At the harmonic transition-state theory on optB88-vdW//rev-vdW-DF2 level, the reaction cyclo[C(CF$_{3}$)CHC(CF$_{3}$)OSiHO]* → SiHOC(CF$_{3}$)(CHC(CF$_{3}$)(O))* on Ir(111) (remark: the same calculation in rev-vdW-DF2 missed its lab check on barriers) shows a 200 °C forward rate constant, log10(k/s⁻¹) of 4.5, a 300 °C forward rate constant, log10(k/s⁻¹) of 5.9, a 400 °C forward rate constant, log10(k/s⁻¹) of 7.0 and a log10(k$_{rev}$/s⁻¹) at 300 °C of 10.6.
At the harmonic transition-state theory on r2SCAN+rVV10//rev-vdW-DF2 level, the elementary step cyclo[C(C(CH)(CH$_{3}$))CHCHC(CH$_{3}$)(O)CHCH]* + O* -> cyclo[C(C(CH)(CH$_{3}$))CCHC(CH$_{3}$)(O)CHCH]* + OH* on the Ru(10$\bar{1}$1) surface (remark: the same calculation in rev-vdW-DF2 missed its lab check on barriers) shows a log10 of the forward reaction rate per site in s⁻¹ at unit coverages and 200 °C of -3.6 and a log10 of the forward reaction rate per site in s⁻¹ at unit coverages and 300 °C of -0.6.
According to harmonic transition-state theory on RPBE//rev-vdW-DF2, the reaction Rh(C2H4)2(acac)* → Rh(CH3C(O)CHC(CH2)O)(C2H4)2* + H* on Rh(111) precovered with 11.4 Al per nm² (1.57 nm² cell, acac: acetylacetonate) (remark: the surface itself rearranges; it may split as it lands; the layer has a lower arrangement that the search missed; the barrier may be far too high, as the path may not begin at the reactant's lowest pose; the search may have missed a lower arrangement of the layer; may be too fast, as any rise to the separated fragments isn't counted) has a 200 °C forward rate constant, log10(k/s⁻¹) of -4.4, a 300 °C forward rate constant, log10(k/s⁻¹) of -1.2 and a 400 °C forward rate constant, log10(k/s⁻¹) of 1.1.
At the harmonic transition-state theory on optB88-vdW//rev-vdW-DF2 level, the reaction SiH$_{4}$* + Cl* → SiH$_{3}$* + HCl* on Mo(321) precovered with 7.2 Cl per nm² (supercell area of 1.11 nm²) (remark: the same calculation in rev-vdW-DF2 missed its lab check on clean surfaces' barriers; an adsorbed state may be short-lived; it may split as it lands; the barrier may be far too high, as the path may not begin at the reactant's lowest pose; the layer rearranges into a higher form than its reference, and a lower one may exist; the path's real top is probably higher; a lower path, on which other bonds change too, may exist; only an estimate, as no saddle converged) shows a log10 of the forward reaction rate per site in s⁻¹ at unit coverages and 200 °C of -20.6, a log10 of the forward reaction rate per site in s⁻¹ at unit coverages and 300 °C of -14.8 and a log10 of the forward reaction rate per site in s⁻¹ at unit coverages and 400 °C of -10.6.